rev-vdW-DF2//r²SCAN+rVV10 predicts that a neutral Bi atom on Si's site in H-terminated Si(001)-(2×1) under +1.5% in-plane strain (2.44 nm² cell) (remark: r2SCAN+rVV10 missed its lab check) has a segregation energy from the ninth to the top atomic layer, negative if favourable of 0.14 eV, a segregation energy from the ninth to the second atomic layer, negative if favourable of -0.32 eV, a layer-9-to-layer-3 segregation energy, inter-row position, negative values favour segregation of -0.25 eV, an E_seg, 9th → 3rd layer, under a dimer row (negative if favorable) of 0.09 eV, an E_seg(9→4), inter-row site, negative = favourable of -0.18 eV and a segregation energy to the 4th atomic layer from the 9th, under a dimer row (negative = energetically favored) of 0.21 eV. LDA predicts that the polar Pca2₁ phase of Hf0.5Zr0.5O2 with 3.12 cat.% Zn and 3.12 cat.% W (stress-free, one quasi-random Hf15Zr15ZnWO64 cell, single domain, axis 1 the long one and 3 along the polarization as counted from fluorite) (remark: not checked against measurements) has a stiffness coefficient C11 of 392 GPa, a stiffness coefficient C22 of 392 GPa, a stiffness coefficient C33 of 375 GPa, a stiffness coefficient C23 of 133 GPa, a stiffness coefficient C13 of 124 GPa and a stiffness coefficient C12 of 159 GPa. LC-ωPBE-D3(BJ)/SMD//B3LYP-D4 gives the hydrolytic ring opening of the silicon nitride model cluster SiF2NH(SiH2NH)2 at the Si–N bond of SiF2-NH with H3PO4 assistance in aqueous solution (3 further explicit waters, etchant at 1 mol/L, associative path) (remark: this method missed its lab check; ωB97M-V's Si-N barriers are far below those from measured etch rates) an activation free energy at 25 °C (largest rise from the reactants or any earlier minimum) of 80.2 kJ mol⁻¹ and a log10 of the Eyring rate constant per bond (s⁻¹) at 25 °C and 1 M etchant of -1.3. PBEsol on HSE06 geometries gives P_Si in zircon (ZrSiO4) (charge 0, spin 1/2, about Cs symmetry) (remark: this charge is never the stable one; not a gapped ground state in this method) a spin population summed over all O atoms of 0.20 electrons, a spin population summed over all P atoms of 0.01 electrons, a spin population summed over all Si atoms of 0.02 electrons and a spin population summed over all Zr atoms of 0.77 electrons. r²SCAN with a full core hole gives an O atom (neighbours Ga at 1.91 Å (which has 5 O), Zn at 2.08 Å (4 O), In at 2.16 Å (6 O), In at 2.17 Å (6 O)) in amorphous In-Ga-Zn-O (In:Ga:Zn = 2:2:1) (defect-free, quenched sample 7, 1 eV broadening, energy scale calibrated to ZnO's measured peak) (remark: not checked against measurements; a learned potential made the glass) an O K-edge XANES peak height (absolute cross section, peak 1 of 2) of 1.23 Mb and an O K-edge absorption cross section at the 2nd of 2 peaks of 0.86 Mb. rev-vdW-DF2 predicts that MoO2I2 adsorbed on Mo(321) with an Si precoverage of 5.4 nm⁻² (1.11 nm² cell) (remark: it may split as it lands) has a longest Mo-O bond length in the adsorbate of 2.17 angstrom. RPBE on rescaled PBEsol geometries predicts that adsorbed atomic F on the (111) surface of Co in Fm-3m (unreconstructed, with the B step (close-packed, with a triangular microfacet), on the vicinal (332) surface with terraces 11.3 Å wide, one F per 7.3 Å of step, with F in the terrace's middle, in an fcc hollow, bonded to 3 Co of the terrace) has a magnetic moment on the F atom of 0.1 Bohr magnetons. HSE06 gives Al on Ga's site near the interface of pseudomorphic Al0.25Ga0.75N on GaN(0001) (6.2 Å into the GaN from interface 1, the Ga face, (0001), of GaN against Al0.25Ga0.75N, at a site bonded to 4 N) (remark: one site in one model; shallow levels aren't counted) a lowest-energy charge state over the entire GaN bandgap of 0.00 e.